Sn3GeSSe7, two-dimensional structure, +2% biaxial strain in its plane; SCAN (remark: doubtful); ionization potential: 6.37 eV